Computed values

According to r2SCAN on HSE06 geometries, Hf on Al's site in wurtzite AlN in P63mc (charge -1, spin 1, about Cs symmetry, nucleus: Hf with 5 N at 2.06 to 2.80 Å, part of the defect and with the most spin) (remark: the ground state is unsure) has a net spin on the atom (in its Voronoi cell) of 0.683 electrons.
At the DLPNO-CCSD(T)/CBS//B3LYP-D4 plus ωB97M-V/SMD solvation level, aqueous OH⁻ etching of the Si–Si bond in Si(OH)$_{3}$-SiH$_{2}$PH$_{2}$, a cluster model of P-doped Si (3 additional explicit water molecules, 1 M etchant, associative mechanism) (remark: this method missed its lab check) shows a Gibbs energy of the reactant complex relative to the separated reactants (25 °C) of -17.6 kJ/mol, a Gibbs energy of the first transition state relative to the separated reactants (Si-O forms and H transfer, 25 °C) of 40.7 kJ/mol, a Gibbs energy of the first intermediate relative to the separated reactants (adduct, 25 °C) of 12.4 kJ/mol, a Gibbs energy of the second intermediate relative to the separated reactants (with the bond broken and a new group on the center, 25 °C) of -23.3 kJ/mol, a Gibbs energy of the third transition state relative to the separated reactants (H transfer, 25 °C) of -11.0 kJ/mol and a Gibbs energy of the product complex relative to the separated reactants (25 °C) of -115.4 kJ/mol.